Bi2 Mg1 Zr6 (P-62m) | DFT-PBEsol | elastic constant C33: 118.7 GPa | elastic constant C44: 59.17 GPa | Poisson's ratio (Hill average): 0.311 | longitudinal speed of sound in a polycrystal: 4.464 km/s | transverse speed of sound in a polycrystal: 2.338 km/s | elastic Debye temperature: 274.6 K
Ag4 La5 Y1 (P4/mmm) | DFT-PBEsol | elastic constant C33: 55.53 GPa | elastic constant C44: 24.47 GPa | Poisson's ratio (Hill average): 0.358 | longitudinal speed of sound in a polycrystal: 3.109 km/s | transverse speed of sound in a polycrystal: 1.463 km/s | elastic Debye temperature: 161.8 K
Ag2 Al1 B1 Se4 (I-4) | DFT-PBEsol | elastic constant C33: 85.00 GPa | elastic constant C44: 14.91 GPa | Poisson's ratio (Hill average): 0.386 | longitudinal speed of sound in a polycrystal: 4.149 km/s | transverse speed of sound in a polycrystal: 1.785 km/s | elastic Debye temperature: 216.7 K
Ni9 W4 (R-3m) | DFT-PBEsol | elastic constant C33: 512.5 GPa | elastic constant C44: 87.45 GPa | Poisson's ratio (Hill average): 0.328 | longitudinal speed of sound in a polycrystal: 5.590 km/s | transverse speed of sound in a polycrystal: 2.826 km/s | elastic Debye temperature: 414.2 K
Ga3AlP2Sb2 (P3m1) | DFT-PBEsol | elastic constant C33: 144.3 GPa | elastic constant C44: 28.75 GPa | Poisson's ratio (Hill average): 0.265 | Vickers hardness (empirical estimate): 5.286 GPa | longitudinal speed of sound in a polycrystal: 4.866 km/s | transverse speed of sound in a polycrystal: 2.751 km/s
Ba1 O1 Sb2 Sr3 (I4mm) | DFT (r2SCAN) | elastic constant C33: 58.65 GPa | elastic constant C44: 23.15 GPa | Poisson's ratio (Hill average): 0.225 | longitudinal speed of sound in a polycrystal: 3.931 km/s | transverse speed of sound in a polycrystal: 2.341 km/s | elastic Debye temperature: 242.8 K
MgIr8 (I4/mmm) | DFT-PBEsol | elastic constant C33: 541.2 GPa | elastic constant C44: 212.7 GPa | Poisson's ratio (Hill average): 0.254 | longitudinal speed of sound in a polycrystal: 5.263 km/s | transverse speed of sound in a polycrystal: 3.024 km/s | elastic Debye temperature: 412.8 K
Co1 Hf3 Sb2 Zr3 (P-62m) | DFT-PBEsol | elastic constant C33: 206.6 GPa | elastic constant C44: 93.05 GPa | Poisson's ratio (Hill average): 0.253
Ge7 Si1 Sn6 (R3m) | DFT-PBEsol | elastic constant C33: 104.8 GPa | elastic constant C44: 27.12 GPa | Poisson's ratio (Hill average): 0.264 | Vickers hardness (empirical estimate): 4.566 GPa
Ba1 Co4 P4 Y1 (P4/mmm) | DFT-PBEsol | elastic constant C33: 159.6 GPa | elastic constant C44: 79.12 GPa | Poisson's ratio (Hill average): 0.248 | longitudinal speed of sound in a polycrystal: 5.864 km/s | transverse speed of sound in a polycrystal: 3.393 km/s | elastic Debye temperature: 453.5 K
Ba8Pt3S (R-3m) | hybrid DFT (HSE06) | elastic constant C33: 20.75 GPa | elastic constant C44: 3.39 GPa | Poisson's ratio (Hill average): 0.313
Cs2TaCl6 (P-3m1) | DFT (r2SCAN) | elastic constant C33: 24.47 GPa | elastic constant C44: 5.44 GPa | Poisson's ratio (Hill average): 0.279 | longitudinal speed of sound in a polycrystal: 2.546 km/s | transverse speed of sound in a polycrystal: 1.410 km/s | elastic Debye temperature: 150.1 K
Nb1 Ni1 (P4/nmm) | hybrid DFT (HSE06) | elastic constant C33: 317.8 GPa | elastic constant C44: 98.04 GPa | Poisson's ratio (Hill average): 0.335
Ge1 Mg4 Rh2 Sn1 (P-6m2) | DFT-PBEsol | elastic constant C33: 125.9 GPa | elastic constant C44: 46.11 GPa | Poisson's ratio (Hill average): 0.285 | longitudinal speed of sound in a polycrystal: 5.230 km/s | transverse speed of sound in a polycrystal: 2.868 km/s | elastic Debye temperature: 362.6 K
Co2 Nb1 Ti3 (P4/mmm) | DFT-PBEsol | elastic constant C33: 205.7 GPa | elastic constant C44: 66.21 GPa | Poisson's ratio (Hill average): 0.368 | longitudinal speed of sound in a polycrystal: 5.905 km/s | transverse speed of sound in a polycrystal: 2.696 km/s | elastic Debye temperature: 374.8 K
Mn2 Ni1 O8 (P-3) | rVV10 | elastic constant C33: 36.73 GPa | elastic constant C44: 22.30 GPa | largest spin moment on one atom: 1.299 μB | Poisson's ratio (Hill average): 0.175